First-principles data

According to r²SCAN+rVV10, C14H20N2S2 (space group No. 2) has a heat of formation of -0.07 eV atom⁻¹.
At the r²SCAN+rVV10 level, La5Bi4S (space group No. 71) shows an average volume of lanthanum atoms by Bader partitioning of 24.9 Å3, an average volume of bismuth atoms by Bader partitioning of 45.8 Å3 and an average volume of sulfur atoms by Bader partitioning of 33.6 Å3.